DFT results

a Si dangling bond (backed by three Si) with added O near the interface of HfSiO4 on Si(001), 0.6 Å into the Si from interface 2, the lower (001) face of Si against HfSiO4; DFT-HSE06 (remark: one site in one model; the site was built around H, so may be tight; a lower structure may be missing; the passivant also bonds to other atoms; includes a wider rearrangement of the stack; not checked against measurements); binding energy of O relative to a free O atom (positive if bound), charge state -1 before and after binding 5.77 eV; oxygen binding energy referenced to the free atom for a Fermi level at the silicon valence band edge (positive when bound) 4.83 eV; Eb vs. free O atom (EF at Si midgap, positive if bound) 5.48 eV; binding energy Eb with respect to a free O atom (EF at the Si CBM, Eb > 0 if bound) 5.77 eV
N vacancy with added O near the interface of SiO2 on Si3N4 (model 2), 0.0 Å into the amorphous Si3N4 from interface 1; HISS (remark: one site in one model; the defect moves or rebonds away from this site; includes a wider rearrangement of the stack; its rebonding leaves an atom further out short of a bond; an unsure charge correction; not checked against measurements); binding energy with respect to atomic O (positive = exothermic binding) at EF = EV of amorphous Si₃N₄ 5.64 eV
N-vacancy center plus extra O in the near-interface region of the Si₃N₄/Si(001) structure, 2.1 Å into the amorphous Si3N4 from interface 1; DFT-HSE06 (remark: one site in one model; not checked against measurements); binding energy of O relative to a free O atom (positive if bound), charge state 0 before and after binding 7.56 eV